Calculated properties

Q: What does GAM give for SrPtO3 (space group Cmcm)?
A: The θ_D from elastic constants is 398.5 K.

Task: estimate the HSE result for CdTiBr6 (space group R-3).
Answer: θ_D from elastic constants 177.2 K

Task: estimate the HSE result for PbCu2O3 (space group Cmmm).
Answer: θ_D from elastic constants 318.5 K

Q: What does HSE give for TiHf3B4 (space group Pmm2)?
A: The θ_D from elastic constants is 594.5 K.

Task: estimate the GGA-PBEsol result for ScTlGeI6 (space group P312).
Answer: θ_D from elastic constants 108.8 K

Task: estimate the GGA-PBEsol result for Ti2Ta4N3 (space group Cm).
Answer: θ_D from elastic constants 480.2 K

Task: estimate the LDA result for NbPd2Al (space group P4/mmm).
Answer: θ_D from elastic constants 408.0 K

Task: estimate the GGA-PBEsol result for Hf3CP2 (space group Immm).
Answer: θ_D from elastic constants 406.7 K

Q: What does GGA-PBEsol give for K3AgO2 (space group Ibam)?
A: The θ_D from elastic constants is 201.4 K.

Q: What does GGA-PBEsol give for K2SnHfTe4 (space group P2/m)?
A: The θ_D from elastic constants is 187.5 K.

Task: estimate the HSE result for InAuNiSn (space group P3m1).
Answer: θ_D from elastic constants 219.9 K

Task: estimate the GGA-PBEsol result for Hf2TiNi (space group P4mm).
Answer: θ_D from elastic constants 284.5 K

Q: What does HSE give for IrPtAl2 (space group P4/mmm)?
A: The θ_D from elastic constants is 409.7 K.

Task: estimate the GGA-PBEsol result for LiRhS2 (space group R-3m).
Answer: θ_D from elastic constants 352.5 K

Q: What does GGA-PBEsol give for ScIr2CuB2 (space group Cmmm)?
A: The θ_D from elastic constants is 439.7 K.

Q: What does GGA-PBEsol give for Li2SnO3 (lithium stannate) (space group Cmmm)?
A: The θ_D from elastic constants is 444.9 K.

Q: What does GGA-PBEsol give for YTaO4 (yttrium tantalate) (space group I4_1/amd)?
A: The θ_D from elastic constants is 355.9 K.

Task: estimate the PET-OMat-S (machine-learned potential) result for ordered Ga0.75Al0.25P0.25Sb0.75 (space group Amm2).
Answer: θ_D from elastic constants 272.6 K

Task: estimate the GGA-PBEsol result for ordered ZnSe0.5Te0.5 (space group I-42d).
Answer: θ_D from elastic constants 246.4 K

Task: estimate the r²SCAN result for AgTlTe (space group Pnma).
Answer: θ_D from elastic constants 128.1 K

Task: estimate the GGA-PBEsol result for Cs2CoS2F (space group P-3m1).
Answer: θ_D from elastic constants 291.3 K

Task: estimate the PET-MAD-S 1.6 (machine-learned potential) result for ordered CaMgSe0.25S0.25Te1.5 (space group Pm).
Answer: θ_D from elastic constants 162.9 K

Q: What does r²SCAN give for delta1-molybdenum mononitride?
A: The θ_D from elastic constants is 687.3 K.

Q: What does r²SCAN give for LiAl2NbO6 (space group R3)?
A: The θ_D from elastic constants is 710.9 K.

Task: estimate the PET-MAD-S 1.6 (machine-learned potential) result for Lu4Te3S3 (space group Pm).
Answer: θ_D from elastic constants 162.6 K

Task: estimate the HSE result for FrYO2 (space group P6_3/mmc).
Answer: θ_D from elastic constants 293.0 K

Task: estimate the GGA-PBEsol result for Nb2Mo4IrAl (space group Pm).
Answer: θ_D from elastic constants 405.0 K

Q: What does GGA-PBEsol give for WB2 (tungsten diboride) (space group Pmmn)?
A: The θ_D from elastic constants is 705.6 K.

Q: What does GGA-PBEsol give for ScIrGa (space group P-6m2)?
A: The θ_D from elastic constants is 277.4 K.

Task: estimate the GGA-PBEsol result for CaLaPd (space group I4mm).
Answer: θ_D from elastic constants 185.3 K

Q: What does MACE-MPA-0+D3(BJ) (machine-learned potential) give for Rb2ZnSe2 (space group Ibam)?
A: The θ_D from elastic constants is 138.5 K.

Q: What does GGA-PBEsol give for Ba2CaB2O6 (space group R-3m)?
A: The θ_D from elastic constants is 304.6 K.